Simulation summary

Compound & Case & Theory & Remark & C_Q(⁷¹Ga) [MHz] & EFG tensor asymmetry \\
\hline
amorphous multicomponent oxide with In, Ga and Zn cations in a mole ratio of 1:2:1 & Ga atom (bonded to 4 O at 1.81 to 1.92 Å) (the 3rd highest in coupling of 3 such), defect-free, melt-quenched sample 2 & r2SCAN meta-GGA & such values missed their lab check; a learned potential made the glass; the sign means little, as η is near 1 & -21.7 & 0.93 \\
amorphous InGaZnO4 of low density (4.75 g/cm³) & Ga atom (bonded to 4 O at 1.82 to 1.89 Å) (the lower in coupling of 2 such), defect-free, quenched sample 5 & r2SCAN meta-GGA & such values missed their lab check; a learned potential made the glass & 14.4 & 0.33 \\